At the r2SCAN+rVV10 level, Cd2Ge2Sb3P in C2, monoclinic shows a bulk modulus of 54 GPa.
According to r²SCAN, Ag16Al15AsTe8Se24 in P1, triclinic has a bulk modulus of 52 GPa.